1. interstitial O in non-crystalline In-Ga oxide of metal ratio In:Ga = 1:2, charge -2, as an oxide ion, with O bonded to Ga at 1.94 Å, Ga at 1.96 Å, In at 2.15 Å, Ga at 2.20 Å: DFT-r2SCAN (remark: a learned potential made the glass) highest harmonic wavenumber of the defect's atoms, with the host held 595 cm-1, Bader charge of that O -1.34 e
2. Cl_O in a-InGaZnO$_4$ (cooling rate 270 K/ps), charge -1, as a chloride ion, with two electrons trapped near it, with Cl bonded to Ga at 2.26 Å, Zn at 2.47 Å, Zn at 2.81 Å: DFT-r2SCAN (remark: a learned potential made the glass; in a larger cell the conduction band may take its electrons) highest harmonic wavenumber of the defect's atoms, with the host held 285 cm-1, Bader charge of that Cl -0.66 e
3. interstitial O in a non-crystalline In-Ga-Zn mixed oxide (In:Ga:Zn = 1:3:2 by moles of metal), charge -2, as an oxide ion, with O bonded to Zn at 1.96 Å, In at 2.01 Å, In at 2.17 Å: DFT-r2SCAN (remark: a learned potential made the glass) highest harmonic wavenumber of the defect's atoms, with the host held 618 cm-1, Bader charge of that O -1.29 e
4. amorphous gallium zinc oxide (2:1 Ga:Zn) with one O replaced by N, charge -1, as a nitride ion, with N bonded to Ga at 1.92 Å, Ga at 1.95 Å, Ga at 1.97 Å, Ga at 1.97 Å: DFT-r2SCAN (remark: a learned potential made the glass) highest harmonic wavenumber of the defect's atoms, with the host held 684 cm-1, Bader charge of that N -1.64 e